Computed values

transition-state theory on optB88-vdW//r2SCAN+rVV10 predicts that the reaction Si-H* + SiMe3(NMe2) → Si-SiMe3* + HNMe2 (SiMe3(NMe2) = (dimethylamino)trimethylsilane) on (101) surface of α-cristobalite SiO₂ with 4.9 Si–H bonds per nm² (1.63 nm² cell, gas at 10 Pa) (remark: r2SCAN+rVV10 missed its lab check on sticking probabilities; with estimated vibrations) has a log10 of the rate constant of the reaction from the adsorbed state in s⁻¹ (250 °C) of -8.0.